First-principles data

Crystal  Symmetry  Case  Functional  Result  experiment
NbMoCo6  No. 123  -  r²SCAN  density 9.519 g/cm³; mean distance to the nearest neighbour 2.526 Å; lattice constant a 3.634 Å; lattice constant c 7.164 Å; mean distance from the Co site to its 12 nearest neighbours 2.558 Å  -
Ga4Al2BSb7  No. 160  -  r²SCAN  density 5.157 g/cm³; mean distance to the nearest neighbour 2.576 Å; lattice constant a 4.265 Å; lattice constant c 73.35 Å; mean distance from the Sb site to its first shell of neighbours 2.614 Å  -
Li2SrSnTe3Se  Cm  -  r²SCAN  density 4.590 g/cm³; mean distance to the nearest neighbour 2.721 Å; lattice constant a 8.864 Å; lattice constant b 10.65 Å; lattice constant c 6.771 Å; β of the conventional cell 129.5 °  -
Ba2S3  No. 2  -  GGA-PBEsol  density 4.290 g/cm³; mean distance to the nearest neighbour 2.707 Å; lattice constant a 4.849 Å; lattice constant b 4.875 Å; lattice constant c 6.359 Å; mean distance from S to its nearest neighbour 2.466 Å  Ba2S3 (I41md): density 4.13 g/cm³ (single crystal, X-ray density, X-ray diffraction)
ScCN2F  No. 63  -  r²SCAN  density 3.268 g/cm³; mean distance to the nearest neighbour 1.563 Å; lattice constant a 3.157 Å; lattice constant b 9.114 Å; lattice constant c 7.346 Å; mean distance from the Sc site to its 9 nearest neighbours 2.417 Å  -
Zn3Si  No. 47  -  GGA-PBEsol  density 6.461 g/cm³; mean distance to the nearest neighbour 2.674 Å; lattice constant a 2.674 Å; lattice constant b 3.830 Å; lattice constant c 5.626 Å; mean distance from the Zn site to its 12 nearest neighbours 2.730 Å  -
HfRh2Zn  No. 225  -  r²SCAN  density 12.37 g/cm³; mean distance to the nearest neighbour 2.696 Å; lattice constant a 6.227 Å; mean distance from the Rh site to its 8 nearest neighbours 2.696 Å  -
Ti4GaN2S  P-6m2  -  r²SCAN  density 5.316 g/cm³; mean distance to the nearest neighbour 2.228 Å; lattice constant a 3.094 Å; lattice constant c 12.10 Å; mean distance from the N site to its 6 nearest neighbours 2.102 Å  -
TaMnTe4  P2/m  -  r2SCAN+rVV10  density 7.399 g/cm³; mean distance to the nearest neighbour 2.759 Å; lattice constant a 6.502 Å; lattice constant b 3.801 Å; lattice constant c 6.777 Å; β of the conventional cell 90.53 °  -
CrCo2Zn  No. 225  -  r²SCAN  density 8.676 g/cm³; mean distance to the nearest neighbour 2.445 Å; lattice constant a 5.647 Å; mean distance from the Cr site to its 8 nearest neighbours 2.445 Å  -
MgHgS2  No. 122  -  r²SCAN  density 4.951 g/cm³; mean distance to the nearest neighbour 2.477 Å; lattice constant a 5.772 Å; lattice constant c 11.64 Å; mean distance from the Mg site to its 4 nearest neighbours 2.447 Å  -
KLiB2O4  I-4  -  r²SCAN  density 3.022 g/cm³; mean distance to the nearest neighbour 1.717 Å; lattice constant a 4.688 Å; lattice constant c 6.585 Å; mean distance from K to its 26 nearest neighbours 2.919 Å; mean distance from Li to its 26 nearest neighbours 2.918 Å  -
Pd3In  No. 221  [110] axis strained uniaxially by -0.8%  r²SCAN  density 11.29 g/cm³; mean distance to the nearest neighbour 2.805 Å; shortest distance from Pd to its first shell of neighbours 2.805 Å; longest distance from Pd to its first shell of neighbours 2.832 Å; mean transverse strain 0.313 %  -
Pd2PtSn4  No. 12  -  r²SCAN  density 10.14 g/cm³; mean distance to the nearest neighbour 2.706 Å; lattice constant a 12.76 Å; lattice constant b 4.213 Å; lattice constant c 5.538 Å; β of the conventional cell 103.7 °  -
TiAgCu  No. 107  -  r²SCAN  density 8.061 g/cm³; mean distance to the nearest neighbour 2.665 Å; lattice constant a 3.243 Å; lattice constant c 8.589 Å; mean distance from the Ti site to its 10 nearest neighbours 2.741 Å  -
La2RhAu  Amm2  -  r²SCAN  density 9.319 g/cm³; mean distance to the nearest neighbour 2.845 Å; lattice constant a 4.614 Å; lattice constant b 4.132 Å; lattice constant c 10.80 Å; mean distance from the Rh site to its 9 nearest neighbours 3.124 Å  -
Na2KPdCl5F  No. 8  -  r²SCAN  density 2.692 g/cm³; mean distance to the nearest neighbour 2.353 Å; lattice constant a 8.628 Å; lattice constant b 10.44 Å; lattice constant c 5.805 Å; β of the conventional cell 113.8 °  -
BaSrAu2P2  No. 164  -  r²SCAN  density 7.713 g/cm³; mean distance to the nearest neighbour 2.804 Å; lattice constant a 4.389 Å; lattice constant c 8.787 Å; mean distance from the Au site to its 3 nearest neighbours 2.534 Å  -
Ta6AlSi  Pm-3  -  r²SCAN  density 13.96 g/cm³; mean distance to the nearest neighbour 2.636 Å; lattice constant a 5.139 Å; mean distance from the Si site to its 12 nearest neighbours 2.870 Å  -
HfVPtS6  No. 156  -  r2SCAN+rVV10  density 5.795 g/cm³; mean distance to the nearest neighbour 2.436 Å; lattice constant a 3.505 Å; lattice constant c 16.61 Å; mean distance from the V site to its 6 nearest neighbours 2.416 Å  -
Ba2BO3Cl  No. 164  -  HSE06  density 4.364 g/cm³; mean distance to the nearest neighbour 2.028 Å; lattice constant a 5.489 Å; lattice constant c 10.76 Å; mean distance from Cl to its 5 nearest neighbours 3.289 Å  -
YSc2AlN4  No. 47  -  HSE06  density 4.762 g/cm³; mean distance to the nearest neighbour 2.176 Å; lattice constant a 3.141 Å; lattice constant b 4.607 Å; lattice constant c 6.311 Å; mean distance from the Al site to its 6 nearest neighbours 2.168 Å  -
Rh3Pt6ZnCd2  No. 12  -  r²SCAN  density 16.12 g/cm³; mean distance to the nearest neighbour 2.740 Å; lattice constant a 7.883 Å; lattice constant b 7.813 Å; lattice constant c 6.242 Å; β of the conventional cell 108.6 °  -
Mg3CdHgSeTe4  Cm  -  HSE06  density 4.916 g/cm³; mean distance to the nearest neighbour 2.724 Å; lattice constant a 23.61 Å; lattice constant b 4.550 Å; lattice constant c 6.371 Å; β of the conventional cell 105.7 °  -